Computed values

Formula  Space group  System  Method  Remark  Result
rhombohedral Zr₃WC₄  R3̄m  neutral W vacancy (V(W)), 32-atom host supercell  vdW-DF2  -  density of states within about 0.4 eV of the Fermi level 0.269 states/eV per atom
trigonal HfZrSe₂Te₂  P3m1  In substitutional on Zr (In(Zr)) (site 1 of 2), on 1 of 6 sublattice sites  r2SCAN+D3(BJ)  -  density of states within about 0.4 eV of the Fermi level 0.184 states/eV per atom
orthorhombic MoVSe₄  Pmma  Bi substitutional on Se (Bi(Se)) (next to 1 Mo and 2 V), on 1 of 16 sublattice sites  LDA  -  density of states within about 0.4 eV of the Fermi level 0.654 states/eV per atom; spin polarisation near the Fermi level -1.36 %; net spin moment of the cell 0.609 μB; largest spin moment on one atom 0.226 μB
monoclinic PtNi₂Ag₃O₆  C2/m  neutral Ag vacancy (V(Ag)) (site 1 of 2), 36-atom host supercell  r2SCAN+rVV10  -  density of states within about 0.4 eV of the Fermi level 0.205 states/eV per atom; spin polarisation near the Fermi level 85.30 %; net spin moment of the cell 8 μB; largest spin moment on one atom 1.593 μB
Mg2Pt3Ga2  R-3m  Al substituting for Ga, 1 in 14  r2SCAN+D3(BJ)  -  density of states within about 0.4 eV of the Fermi level 0.221 states/eV per atom
cubic LaPd₄Hg  F4̄3m  -  HSE06  -  density of states within about 0.4 eV of the Fermi level 0.285 states/eV per atom
trigonal tantalum disilicide  P3₂12  -  vdW-DF3-opt2  -  density of states within about 0.4 eV of the Fermi level 0.301 states/eV per atom
tetragonal Ti₂Ag  I4/mmm  Y substitutional on Ti (Y(Ti)), on 1 of 18 sublattice sites  WC  -  density of states within about 0.4 eV of the Fermi level 0.797 states/eV per atom
anti-CdI2-type ditantalum carbide  -  Cl substitutional on C (Cl(C)), Cl doping level: 11.1%  r2SCAN+D3(BJ)-ATM  -  density of states within about 0.4 eV of the Fermi level 0.358 states/eV per atom
rhombohedral Sr₂NiGe  R3m  neutral Ni antisite on the Ge site (Ni(Ge)), 28-atom host supercell  r2SCAN+rVV10  -  density of states within about 0.4 eV of the Fermi level 0.836 states/eV per atom
tetragonal Sr₂PdIn₂Sn₄  I4/mmm  neutral native Pd interstitial (Pdᵢ), 36-atom host supercell  r2SCAN  -  density of states within about 0.4 eV of the Fermi level 0.450 states/eV per atom
trigonal Nb₂Mo₆CN₇  P3m1  P substitutional on N (P(N)) (site 6 of 7), P doping level: 3.57%  mBEEF  doubtful: the cells may differ in a second way, such as a distortion that only some of them made, so their differences needn't come from the stated change  density of states within about 0.4 eV of the Fermi level 0.298 states/eV per atom
orthorhombic Ba₂SnPbRh₂Ge₄  Amm2  -  rev-vdW-DF2  -  density of states within about 0.4 eV of the Fermi level 0.439 states/eV per atom
Lu4NiGa12  Im-3m  Hf substituting for Lu, 1 in 8  HSE06  -  density of states within about 0.4 eV of the Fermi level 0.238 states/eV per atom
hexagonal SrMgZn  P6̄m2  Cu substitutional on Zn (Cu(Zn)), on 1 of 12 sublattice sites  r2SCAN  -  density of states within about 0.4 eV of the Fermi level 0.700 states/eV per atom
tetragonal Ta₂AuAl  P4/mmm  -  PBEsol  -  density of states within about 0.4 eV of the Fermi level 0.541 states/eV per atom